Calculated properties

At the ωB97M-V//ωB97X-D3(BJ) level, gaseous As(vinyl) (name: vinylarsenic) shows an arsenic 4p content of the orbital containing the added electron in the relaxed negative ion of 80 %, a carbon 2p content of the orbital containing the added electron in the relaxed negative ion of 18 % and an rms radius of the anion orbital holding the extra electron after geometry relaxation of 2.1 Å.

According to ωB97M-V//ωB97X-D3(BJ), gaseous AsH2(OSiMe3) (name: (trimethylsiloxy)arsine) has an arsenic 4p content of the orbital containing the added electron in the relaxed negative ion of 72 %, an oxygen 2p content of the orbital containing the added electron in the relaxed negative ion of 19 %, a portion of the geometry-optimised anion's extra-electron orbital falling outside the shells occupied in the free atoms of 4 % and an rms radius of the anion orbital holding the extra electron after geometry relaxation of 2.1 Å.

According to ωB97M-V//ωB97X-D3(BJ), gaseous AsCl2(SMe) (name: dichloro(methanethiolato)arsine) has an arsenic 4p content of the orbital containing the added electron in the relaxed negative ion of 68 %, a sulfur 3p content of the orbital containing the added electron in the relaxed negative ion of 18 %, a chlorine 3p content of the orbital containing the added electron in the relaxed negative ion of 12 % and an rms radius of the anion orbital holding the extra electron after geometry relaxation of 1.9 Å.

According to ωB97M-V//ωB97X-D3(BJ), gaseous AsH2I (name: iodoarsine) has an arsenic 4p content of the orbital containing the added electron in the relaxed negative ion of 62 %, an iodine 5p content of the orbital containing the added electron in the relaxed negative ion of 34 % and an rms radius of the anion orbital holding the extra electron after geometry relaxation of 2.4 Å.